bare Si(100) p(2×2) surface with tilted dimers, surface Si atom (bonded to 3 Si, and to C of the adsorbate; 0.3 Å below the adsorbate-free surface's top heavy atom) beside intact adsorbed CoCp(CO)2, surface coverage 0.85 nm⁻² by r²SCAN ΔSCF on r²SCAN+rVV10 geometries (remark: its lab check passed, but had no case like this; partly dissociated, with a bond stretched by over 18%) -> Si 2p3/2 BE (vs. E_vac of the adsorbate-free surface, one-point calibration to experiment) 104.43 eV, Si 2p3/2 CLS relative to the substrate component 0.18 eV, initial-state contribution to the substrate-referenced silicon 2p3/2 binding-energy shift 0.04 eV, relaxation contribution to the Si 2p3/2 chemical shift with respect to the substrate peak 0.14 eV